Calculated properties

| compound | symmetry | theory | remark | ΔHf [eV/atom] |
|---|---|---|---|---|
| Cs6K4AgAuBi4 | C2/m | DFT (r2SCAN) | - | -0.53 |
| Pt3SrSi2 | P6_3/mmc | hybrid DFT (HSE06) | doubtful: it includes the strain energy of another functional's geometry | -0.94 |